PBE gives hexagonal AuCo$_{2}$Sn (P$\bar{6}$m2, hexagonal) (↑↓↑↓ spin stacking of (0001) planes) (remark: doubtful) a DOS within ~0.4 eV of E$_{F}$ of 1.542 states/eV per atom. LAK predicts that monoclinic ZrTi$_{2}$N$_{3}$ (C2/m, monoclinic) (Immm configuration) has a DOS within ~0.4 eV of E$_{F}$ of 0.417 states/eV per atom. GFN1-xTB (tight binding) gives trigonal GeSi$_{5}$C$_{5}$Sn (P3m1, trigonal) (+1.2% (0001) biaxial strain) a DOS within ~0.4 eV of E$_{F}$ of 0.259 states/eV per atom. PBEsol gives La2Ru3Fe3Si4 (P2/m) (-1.5% uniaxial strain along [010], other dimensions held) a DOS within ~0.4 eV of E$_{F}$ of 0.837 states/eV per atom, a spin polarisation near the Fermi level of -40.92 %, a largest local spin magnetic moment μ$_{spin}$ of 1.298 Bohr magnetons and a stress along the uniaxial loading direction (positive for tension) of -4.093 GPa.